Calculated properties

Cu3Au-type PdCu3 by OFR2 → E_f -0.10 eV per atom